First-principles data

Crystal, Symmetry, Case, Functional, Remark, Nearest-neighbor Ti-Se distance (charge state +4) [Å], Nearest-neighbor Ti-Se distance (charge state +3) [Å], Nearest-neighbor Ti-As distance (charge state +2) [Å]
As2Se3, #12, Ti interstitial (Ti_i), r2SCAN+rVV10, the guest may have taken a host atom's site; this charge state isn't settled, 2.53, 2.60, 2.56